Calculated properties

We ran r²SCAN ΔSCF on a Ru atom (bonded to 1 O at 1.93 Å and 9 Ru at 2.55 to 2.75 Å; bonded to the added O; 4.1 Å into the electrode from the electrode's other outer plane) at interstitial O (3.5 Å into the electrode from the electrode's outer plane) in a stack of amorphous SiO₂ sandwiched between Ru(0001) electrodes with 1.1 additional O atoms/nm² (remark: atoms' shifts narrowly missed their lab check; one small model of the interface) and found that its core-level Ru 3d binding-energy shift (relative to the same atom without the defect) is 0.21 eV.